First-principles data

Formula, Case, Functional, Remark, Bader charge on the attacked Si atom [e], Leaving O Bader charge [e], Bader charge on the O atom of the molecule [e], AIM charge on the hydrogen atom being transferred [e]
La2Si2O7 (amorphous), "reaction Si-O + CH3OH → Si-OCH3 + H-O of one molecule with one Si-O bond, at one 1.62 Å bond picked for a low transition state, with the attacked Si bonded to 4 O, and the leaving O to 1 Si and 2 La at angles of 85° and 125° to the bond, in the product", r2SCAN+rVV10, a learned potential made the glass; other bonds change too, 3.21, -1.29, -1.38, 0.58